{"compound": "ThBC", "space_group": "P4122", "method": "r2SCAN", "D_calc [g/cc]": 9.29, "energy above the lowest-energy combination of other phases [meV per atom]": -24, "cohesive energy [eV per atom]": 7.16, "total density of states (TDOS) at E_F [per eV per atom]": 0.33, "expt.": "density = 9.47 g/cm³ (from unit cell)"}
{"compound": "CrGa4", "space_group": "Im-3m", "method": "r2SCAN", "D_calc [g/cc]": 6.26, "energy above the lowest-energy combination of other phases [meV per atom]": -49, "cohesive energy [eV per atom]": 3.07, "total density of states (TDOS) at E_F [per eV per atom]": 0.08}
{"compound": "β-ZrNBr", "method": "r2SCAN+rVV10", "D_calc [g/cc]": 5.47, "energy above the lowest-energy combination of other phases [meV per atom]": -189, "cohesive energy [eV per atom]": 6.03}
{"compound": "orthorhombic LaInO3", "space_group": "#62", "method": "r2SCAN", "D_calc [g/cc]": 7.12, "energy above the lowest-energy combination of other phases [meV per atom]": -31, "cohesive energy [eV per atom]": 5.77}
{"compound": "Li2HgSnSe4", "space_group": "I-42m", "method": "r2SCAN+rVV10", "D_calc [g/cc]": 5.24, "energy above the lowest-energy combination of other phases [meV per atom]": -12, "cohesive energy [eV per atom]": 3.07, "expt.": "Li2HgSnSe4 (Pmn21): density = 5.219 g/cm³ (single crystal, calculated from X-ray cell)"}
{"compound": "Ti2FeRu3Rh2B2", "space_group": "P2/m", "method": "r2SCAN", "D_calc [g/cc]": 9.11, "energy above the lowest-energy combination of other phases [meV per atom]": 16, "cohesive energy [eV per atom]": 6.22, "total density of states (TDOS) at E_F [per eV per atom]": 0.35}
{"compound": "NaMnO4", "space_group": "#14", "method": "r2SCAN+rVV10", "D_calc [g/cc]": 2.93, "energy above the lowest-energy combination of other phases [meV per atom]": 71, "cohesive energy [eV per atom]": 4.18}
{"compound": "Mg2RhCu3", "space_group": "#166", "method": "r2SCAN", "D_calc [g/cc]": 6.56, "energy above the lowest-energy combination of other phases [meV per atom]": 14, "cohesive energy [eV per atom]": 3.64, "total density of states (TDOS) at E_F [per eV per atom]": 0.41}
{"compound": "LaFe9Si4", "space_group": "#140", "method": "r2SCAN", "D_calc [g/cc]": 6.61, "energy above the lowest-energy combination of other phases [meV per atom]": 33, "cohesive energy [eV per atom]": 4.90, "total density of states (TDOS) at E_F [per eV per atom]": 0.67}
{"compound": "Ca2Al3Si", "space_group": "#166", "method": "r2SCAN", "D_calc [g/cc]": 2.60, "energy above the lowest-energy combination of other phases [meV per atom]": 33, "cohesive energy [eV per atom]": 3.64, "total density of states (TDOS) at E_F [per eV per atom]": 0.38}
{"compound": "CaMgSi", "space_group": "#62", "method": "r2SCAN+rVV10", "D_calc [g/cc]": 2.26, "cohesive energy [eV per atom]": 3.46}
{"compound": "Ag2In2Te3S", "space_group": "#5", "method": "r2SCAN", "D_calc [g/cc]": 5.69, "energy above the lowest-energy combination of other phases [meV per atom]": 16, "cohesive energy [eV per atom]": 2.94}